First-principles data

LDA on r2SCAN+rVV10 geometries predicts that a freestanding GaN thin film with (100) surfaces and 4 cation layers derived from the Fm-3m rocksalt structure (nothing adsorbed on either face) (remark: not checked against measurements) has a surface energy (mean of both faces) of 1.3 J/m2, an energy relative to the bulk wurtzite (P63mc) phase of 1220.5 meV per cation, an energy of the crystal that it was cut from relative to the bulk wurtzite (P63mc) phase of 872.5 meV per cation and a magnitude of the difference between its faces' vacuum levels of 0.00 eV. r2SCAN-D4/SMD//B3LYP-D4 with 12 explicit outer waters predicts that the ligand substitution [Co(H3SiO4)(H2O)5]⁺ + H3SiO4⁻ → [Co(H3SiO4)2(H2O)4] + H2O in aqueous solution (ligand, in any protonation state: silicate) (remark: the same calculation in ωB97M-V/SMD missed its lab check; the method's mean absolute error on like measurements is 1.9 log units) has a log10 of the binding constant at 25 °C of 4.6. transition-state theory on optB88-vdW//r2SCAN+rVV10 gives W(CO)6 adsorbed on amorphous Al2O3 with 7.2 OH per nm² (1.11 nm² cell, gas at 10 Pa) (remark: not checked against measurements; includes a surface proton's move; one patch of a glass that a learned potential made; the slab has a lower form) a log10 of the equilibrium fractional coverage by the intact molecule, ignoring reactions (250 °C) of -6.0. rev-vdW-DF2 predicts that the dissociation step *SiFCH3 → *CH3 + *SiF on the (100) facet of CoSi terminated by both Co and Si (remark: not checked against measurements) has a reaction energy (each species adsorbed separately) of 0.37 eV. PBEsol on rescaled r2SCAN geometries predicts that a free-standing 2.35 nm thick (0001) film of Ru in P63/mmc (11 atomic layers, 300 K, current along [11-20]) (remark: not checked against measurements) has a ballistic conductance per width (Fermi level shifted by -0.2 eV) of 44.6 G₀/nm, a ballistic conductance per width (Fermi level shifted by -0.1 eV) of 44.6 G₀/nm, a ballistic conductance per width (Fermi level shifted by +0.1 eV) of 48.8 G₀/nm and a ballistic conductance per width (Fermi level shifted by +0.2 eV) of 49.4 G₀/nm. HSE06 on r2SCAN geometries gives a Zn atom (neighbours O at 1.89, 2.01, 2.01 and 2.14 Å; nearest metal Zn at 2.72 Å; 2.88 Å from the defect) at interstitial H (charge +1; as a hydroxyl; nearest metals In at 2.6 Å, In at 2.7 Å, In at 2.8 Å, Ga at 2.8 Å and Zn at 2.9 Å) in amorphous phase of InGaZnO4 (270 K/ps quench) (remark: such values missed their lab check; a learned potential made the glass; includes a lasting rearrangement of the glass) a quadrupole coupling C_Q of ⁶⁷Zn of -25.2 MHz and a field-gradient asymmetry η of 0.76. PBEsol + transition-state theory with r2SCAN vibrations gives the Al vacancy on Al/Rh-terminated CsCl-type RhAl(110) (ideal cut) (remark: the same calculation in r2SCAN missed its lab check on pure metals' adatoms; a lower path may exist) a log10 of the defect's own diffusion coefficient in cm²/s at 300 °C (across [001]) of -22.0, a log10 of the surface mass-transport diffusivity δD in cm³/s at 100 °C (across [001], stoichiometric crystal) of -66.7, a log10 of the surface mass-transport diffusivity δD in cm³/s at 300 °C (across [001], stoichiometric crystal) of -46.5 and a log10 of the surface mass-transport diffusivity δD in cm³/s at 400 °C (across [001], stoichiometric crystal) of -41.0. optB88-vdW//r2SCAN+rVV10 gives the reaction [C4H9O3P]H* + HfCp2Me2 → [C4H9O3P]Hf(C5H5)2Me* + CH4 (HfCp2Me2 = bis(cyclopentadienyl)dimethylhafnium) at a full inhibitor layer of butylphosphonic acid (bound by BuPO3H2 → PC4H10O3* + ½ H2; 5.4 per nm²), less one molecule per cell, on bare (110) face of tungsten (1.48 nm² periodic slab model) (remark: not checked against measurements; the reference layer relaxed to a lower form) a transition-state energy (relative to the separated reactants) of 1.20 eV, a reaction energy (from the separated reactants to the adsorbed products) of 0.87 eV and a reaction energy (from the separated reactants to the separated products) of 0.50 eV. ωB97M-V//ωB97X-D3(BJ) gives gaseous Cu(OAc) (name: (acetato)copper) a change in the cation's energy on relaxing from the neutral's geometry of -0.41 eV and a change in the anion's energy on relaxing from the neutral's geometry (the anion is rearranged) of -0.26 eV. DFT (LDA) predicts that a MgO/BeO superlattice (rock salt, (111) orientation) (C2/m structure, 3/1 cation layers per period, no external stress, a ≤ b ≤ c in pseudocubic notation) (remark: the same calculation in r2SCAN+rVV10 missed its lab check; the rock-salt cell is probably only metastable) has a soft-mode frequency along a of 402 cm-1, a soft-mode frequency along b of 357 cm-1, a soft-mode frequency along c of 357 cm-1, a soft-mode share of the ionic permittivity along a of 0.14, a soft-mode share of the ionic permittivity along b of 0.16 and a soft-mode share of the ionic permittivity along c of 0.16. rev-vdW-DF2 gives vanadium on Mo's site in free-standing monolayer 2H-MoSe2 (remark: not checked against measurements) a formation energy when neutral (from bcc V and bcc Mo) of 0.20 eV. RPBE ΔSCF on r2SCAN+rVV10 geometries predicts that an N atom (bonded to 2 C and Si, and to Cu of the surface; one of 2 alike) of intact adsorbed SiMe2(NMe2)2 on adsorbate-free Cu (111) facet (adsorbed at a surface density of 1.14 × 10¹⁴ per cm²) (remark: not checked against measurements; the hole is probably overscreened in this small cell) has a core-level N 1s binding-energy shift (relative to N bonded to 2 C and Si in gaseous SiMe2(NMe2)2, after adding the adsorbate-free surface's work function) of 0.43 eV. DFT (r2SCAN) predicts that near-interfacial V_O in a stack of nitrided SiO2 on the polar basal planes of 4H-SiC (in a-SiO2 at a distance of 3.9 Å from interface 1, where the 4H-SiC (0001) Si face meets nitrided SiO2, position coordinated to 2 Si) (remark: one site in one model; a metastable level in HSE06; not converged with the cell's size; the same calculation in HSE06 missed its lab check) has a transition level above valence band of 4H-SiC (+2/+1) of 0.35 eV. PBEsol on rescaled r2SCAN geometries (VASP) predicts that one N atom replacing one C atom at the (0001)-plane stacking fault SF(4,1) in CSi in P63mc (4H polytype, Zhdanov symbol read towards the Si-terminated face, charge state q = +1) (remark: not checked against measurements; uncertain by about 0.005 eV from the potential step across the fault) has a segregation energy (on the site nearest the fault plane, negative if bound, from the bulk's hexagonal site, from the side of the polar fault on which the guest's energy is lower) of 0.089 eV and a segregation energy (on the lowest site near the fault, negative if bound, from the bulk's hexagonal site, from the side of the polar fault on which the guest's energy is lower) of 0.035 eV. DFT (r2SCAN) gives an O atom (neighbours Ga at 1.86 Å (which has 4 O), Ga at 1.91 Å (4 O), Ga at 1.94 Å (3 O); 2.65 Å from the defect) at an O vacancy (charge +1; the missing O was bonded to 2 In and 1 Ga; nearest metals Ga at 1.8 Å, In at 2.5 Å, In at 2.5 Å, Zn at 2.9 Å and Ga at 3.0 Å) in amorphous In-Ga-Zn oxide (In:Ga:Zn = 2:3:1) (remark: a learned potential made the glass; it may ionize in a larger cell; this form is never the stable one in HSE06) a net s spin on the atom (in its PAW sphere) of 0.008 electrons and a net p spin on the atom (in its PAW sphere) of 0.039 electrons. scalar-relativistic MP2 gives an isolated pair of neutral Cl and Tl atoms (lowest electronic state found, classical scattering by the repulsive part of the potential, by centre-of-mass energy) (remark: not checked against measurements) a momentum-transfer cross section (at 100 eV) of 4.50 Å², a momentum-transfer cross section (at 300 eV) of 2.77 Å² and a momentum-transfer cross section (at 1000 eV) of 1.51 Å². harmonic transition-state theory on optB88-vdW//rev-vdW-DF2 predicts that *AlH(CH3) → *AlH + *CH3 on the Al-terminated (110) facet of Al3Ta (remark: the same calculation in rev-vdW-DF2 missed its lab check on barriers) has a log10 of the forward rate constant in s⁻¹ (200 °C) of 4.0, a log10 of the forward rate constant in s⁻¹ (300 °C) of 5.4, a log10 of the forward rate constant in s⁻¹ (400 °C) of 6.4 and a log10 of the backward rate constant in s⁻¹ (300 °C, per site at unit coverages) of 10.7. LC-ωPBE-D3(BJ)/SMD//B3LYP-D4 predicts that aqueous-phase Si–H bond breaking induced by OH⁻ in the SiH(GeH3)F–H cluster representing SiGe (extra explicit waters: 3, etchant: 1 M, mechanism: associative) (remark: this method missed its lab check; rough, as its top isn't a saddle) has a Gibbs energy barrier at 25 °C (largest rise from the reactants or any minimum reached first) of 56.7 kJ/mol and a log10 of the Eyring rate per bond in s⁻¹ (25 °C, 1 mol/L of etchant) of 2.9. rev-vdW-DF2 gives ZrCl4 in P2/c (remark: not checked against measurements; has imaginary modes) a formation energy of -2.0 eV/atom. Experimentally, it has a formation enthalpy of -980.5 kJ/mol (single crystal, 298 K). binary-encounter-Bethe (BEB) theory on Hartree-Fock orbitals with an ωB97M-V threshold gives gaseous 1,3-C4F6 (name: hexafluoro-1,3-butadiene) (remark: its ionization threshold is unsure) a peak total electron-impact ionization cross section of 11.2 Å². DFT (LDA) predicts that wurtzite ZnO with La on 8.33% of the cation sites and compensating vacancies on 4.17% of the cation sites (stress-free, one quasi-random Zn42La4O48 cell, single domain) (remark: the same calculation in r2SCAN+rVV10 missed its lab check) has a piezoelectric constant d33 of 11.7 pm/V, a piezoelectric constant d31 of -5.7 pm/V, a piezoelectric constant d15 of -10.2 pm/V and a piezoelectric constant d33,f of a clamped film (along c) of 6.16 pm/V. ωB97M-V/SMD//B3LYP-D4 with no outer waters gives the aqueous conversion of [Fe(NH3)3(OH)(H2O)2]²⁺ (octahedral, sextet) to [Fe(NH3)3(OH)(H2O)2]²⁺ (octahedral, doublet) (remark: not checked against measurements) a standard Gibbs energy change at 25 °C of 40.1 kJ/mol. r2SCAN+rVV10 gives the reaction Zn-O + H2O → Zn-OH + H-O of one molecule with one Zn-O bond in amorphous-phase Zn2SiO4 (at one 1.88 Å bond picked for a low transition state, with the attacked Zn bonded to 5 O, and the leaving O to 1 Si and 1 Zn at an angle of 145° to the bond, in the product) (remark: a learned potential made the glass; other bonds change too; the molecule falls apart with no barrier) a distance from the attacked Zn to the leaving O of 3.03 Å, a distance from the attacked Zn to the molecule's O of 1.91 Å, a distance from the molecule's O to the transferred H of 2.54 Å and a distance from the leaving O to the transferred H of 1.00 Å. HSE06 on r2SCAN geometries predicts that an O atom (bonded to 1 In, 2 Ga and 1 Zn; 3.88 Å from the defect) at interstitial H (charge -1; as H on metal; nearest metals In at 1.8 Å, In at 1.9 Å, Ga at 2.7 Å, Ga at 3.2 Å and In at 3.4 Å) in amorphous InGaZnO_x (In/Ga/Zn molar ratio 2/2/1) (remark: such values missed their lab check; a learned potential made the glass; usually not the lowest form at this charge) has a quadrupole coupling C_Q of ¹⁷O of -3.37 MHz.